{"compound": "LiAlS2", "space_group": "P-4m2", "method": "LDA", "elastic stiffness c33 [GPa]": 73.17, "elastic stiffness c44 [GPa]": 23.05, "VRH Poisson's ratio": 0.327, "polycrystalline longitudinal sound velocity [km/s]": 6.242, "polycrystalline shear wave velocity [km/s]": 3.168, "Debye temperature from elastic constants [K]": 397.2}